compound	system	method	remark	quadrupole coupling C_Q of ⁶⁷Zn [MHz]
amorphous InGaZnO_x (In/Ga/Zn molar ratio 1/3/2)	Zn atom (bonded to 4 O at 1.92 to 2.08 Å), quenched structure 1, no defects	LAK on r2SCAN geometries	such values missed their lab check; a learned potential made the glass	23.8
amorphous InGaZnO_x (In/Ga/Zn molar ratio 1/2/1)	Zn atom (bonded to 4 O; 3.90 Å from the defect) (the higher in coupling of 2 such) at an O vacancy (charge +2; the missing O was bonded to 1 In, 2 Ga and 1 Zn; nearest metals Ga at 2.4 Å, Zn at 2.5 Å, In at 2.5 Å, Ga at 2.8 Å and Ga at 3.6 Å)	HSE06 on r2SCAN geometries	such values missed their lab check; a learned potential made the glass	23.2